Calculated properties

| crystal | space group | case | method | remark | result |
|---|---|---|---|---|---|
| otherwise hydrogen-covered germanium (001)-(2×1) surface | - | reaction PH3(g) → PH2* + H* (dissociative adsorption; PH2 goes to the Ge atom and H to the Sn atom) at the two atoms of one dimer (bare Ge and bare Sn), 2.56 nm² supercell | HSE06-D3(BJ)//r2SCAN+rVV10 | not checked against measurements | adsorption energy before reaction (negative if bound) -1.12 eV; reaction energy (from the separated reactants to the product) -1.43 eV |
| amorphous Al2SiO5 | - | reaction Al-O + HF → Al-F + H-O of one molecule with one Al-O bond, at one 1.75 Å bond picked as typical, with the attacked Al bonded to 4 O, and the leaving O to 3 Al at angles of 93° and 146° to the bond | r2SCAN+rVV10 | this method missed its lab check on reaction energies; a learned potential made the glass; other bonds change too; the search is unsure in glasses with a metal | free energy of reaction (each gas at 1 bar, 25 °C) -0.10 eV; free energy of reaction (each gas at 1 bar, 400 °C) 0.49 eV; free energy of reaction (each gas at 1 bar, 900 °C) 1.27 eV |
| single hydrogen atom at an oxygen vacancy site in a-InGaZnO4 | - | q = -1, d(H–Zn) = 1.72 Å, d(H–In) = 1.91 Å, d_min(H···O) = 2.51 Å | r2SCAN | a learned potential made the glass; this method's wavenumbers just missed their lab check | highest harmonic wavenumber of H 1420 cm-1; Bader charge of H -0.47 e |
| dissociation of adsorbed Ru(cyclo[C(CH2)CHCHCHCH]) into Ru* and cyclo[C(CH2)CHCHCHCH]* on Ru(0001) | - | - | harmonic transition-state theory on r2SCAN+rVV10//rev-vdW-DF2 | the same calculation in rev-vdW-DF2 missed its lab check on barriers; DFT didn't follow the whole path | log10 of the forward rate constant in s⁻¹ (200 °C) 7.1; log10 of the forward rate constant in s⁻¹ (300 °C) 8.1; log10 of the forward rate constant in s⁻¹ (400 °C) 8.8; log10 of the backward rate constant in s⁻¹ (300 °C, per site at unit coverages) 4.5 |
| AlMe3 adsorbed on bare Ta(110) | - | coverage 0.81 per nm², intact | r2SCAN+rVV10 | this method missed its lab check; counts from the monomer, though the vapour can be largely dimers; at best metastable, as a reacted form is lower in r2SCAN+rVV10 | adsorption energy (negative if bound) -2.14 eV |
| Zr(NMe2)4 adsorbed on amorphous SiO2 with 4.1 OH per nm² | - | coverage 0.69 per nm², reacted: ZrC8H26N4 (with H2 from the surface, on O) | RPBE-D3//r2SCAN+rVV10 | the same calculation in r2SCAN+rVV10 missed its lab check; one small patch, and a learned potential made the glass; the surface is metastable, as it has a lower form; other products may be lower | reactive adsorption energy from the gas (negative if exothermic) -3.34 eV |
| non-crystalline Ga-Zn oxide of metal composition Ga:Zn = 1:2 | - | Zn atom (neighbours O at 1.91, 1.93, 2.05 and 2.08 Å; nearest metal Zn at 2.92 Å; 4.96 Å from the defect) at an O vacancy holding one H (charge 0; as H on metal; the missing O was bonded to 2 Ga and 2 Zn; nearest metals Ga at 1.8 Å, Zn at 2.6 Å, Zn at 2.8 Å, Zn at 3.3 Å and Ga at 3.4 Å) | LAK on r2SCAN geometries | a learned potential made the glass; this form is never the stable one in HSE06 | net s spin on the atom (in its PAW sphere) -0.002 electrons; net p spin on the atom (in its PAW sphere) -0.003 electrons; net d spin on the atom (in its PAW sphere) 0.002 electrons |
| ordered In0.75Al0.25As | P-43m | W in an interstitial position (W_i), ordered alloy, chemical potentials referenced to the elemental phases | HSE06 | a lower state may be missing; a hybrid suits this metal reservoir poorly; not checked against measurements | formation energy with Fermi level in mid gap 4.78 eV; most stable charge with Fermi level in mid gap 2 e; formation energy with Fermi level at valence band top (charge +3) 3.31 eV; formation energy with Fermi level at valence band top (charge +2) 3.75 eV; formation energy with Fermi level at valence band top (charge +1) 4.46 eV |
| gas-phase dissociative electron attachment e⁻ + AlMe(NH3) → Al(NH3)⁻ (as loosely held pieces) + CH3 | - | - | ωB97M-V//ωB97X-D3(BJ) | not checked against measurements | thermochemical threshold energy at 0 K 3.01 eV |
| hydroxylated monoclinic ZrO2 (-111) facet with 4.5 μ-OH groups per nm² | - | C atom (in C3H5O2; bonded to 3 H and C) of reacted EtCOOH (split into C3H5O2 (on Zr) and H (on O)), 0.75 nm⁻² coverage | HSE06 ΔSCF on r2SCAN+rVV10 geometries | not checked against measurements; other products may be lower | core-level C 1s binding-energy shift (relative to C bonded to 3 H and C in gaseous EtCOOH) -1.37 eV |
| wurtzite ZnO | P63mc | vacancy on the O sublattice next to a N dopant on an O site (V_O–N_O), charge +2, spin 1/2, about Cs symmetry, nucleus: O with 4 Zn at 1.89 to 2.01 Å, 3.24 Å from the atom with the most spin, mean of 2 alike | HSE06 | - | isotropic ¹⁷O hyperfine coupling a -0.86 MHz; axial ¹⁷O hyperfine coupling b (A∥ = a + 2b) -2.46 MHz; quadrupole coupling eQVzz/h of ¹⁷O -0.98 MHz; field-gradient asymmetry η 0.65; net spin on the atom (in its Voronoi cell) 0.011 electrons; net p spin on the atom (in its PAW sphere) 0.011 electrons |
| SiHI3 adsorbed on CsCl-type RuSi(110) with Ru/Si termination | - | - | optB88-vdW//rev-vdW-DF2 | the same calculation in rev-vdW-DF2 missed its lab check on binding energies | harmonic free energy of adsorption at 10 Pa (200 °C) 0.22 eV; harmonic free energy of adsorption at 10 Pa (300 °C) 0.50 eV; harmonic free energy of adsorption at 10 Pa (400 °C) 0.76 eV |
| amorphous phase of In-Ga-Zn-O with 3:2:1 cation stoichiometry | - | Ga atom (bonded to 4 O at 1.81 to 1.90 Å), quenched structure 2, no defects | r2SCAN with semicore states | such values missed their lab check; a learned potential made the glass | quadrupole coupling C_Q of ⁷¹Ga 19.1 MHz |
| clean RuAl(110) slab | - | surface Ru atom (bonded to 6 Al and 4 Ru, and to Cl and Hf of the adsorbate; 0.2 Å above the adsorbate-free surface's top heavy atom) beside reacted HfCl4 (split into Cl3Hf (on Al and Ru) and Cl (on Al and Ru)), 1.00 nm⁻² coverage | r2SCAN+rVV10 | other products may be lower | shortest bond length Ru-Al 2.55 Å; longest bond length Ru-Al 2.68 Å; shortest bond length Ru-Ru 2.98 Å; longest bond length Ru-Ru 3.10 Å; bond length Ru-Cl (to the adsorbate) 2.49 Å; bond length Ru-Hf (to the adsorbate) 3.11 Å |
| BPSG oxide with atomic ratios B/Si = 3/14 and P/Si = 2/14 (simulation cell Si28B6P4O75) | - | reaction P-O + H2 → P-H + H-O of one molecule with one P-O bond, at a representative 1.57 Å P–O bond, attacked P coordinated by 4 O, leaving O by 1 P and 1 Si, P–O–Si angle 128° | r2SCAN+rVV10 | not checked against measurements; the glass is a bond-switching model | energy of the molecule beside the bond before it reacts (relative to the free gas and the empty glass) -0.10 eV |
| monoclinic HfO2 | P21/c | W on Hf's site, net spin 1 μB at charge +1 and 2 μB at charge 0 | r2SCAN + one-dimensional multiphonon theory with HSE06 coupling | the host also self-traps holes; from an extrapolated curve; other routes probably dominate; such values missed their lab check badly, and real capture can be far faster | direct multiphonon capture cross-section at 300 K (hole capture at charge 0) 5.7e-24 cm² |